First-principles data

crystal; symmetry; functional; calculated E_gap [eV]
Au1 Fr1 Se1; Cmcm, #63; HSE06; 2.43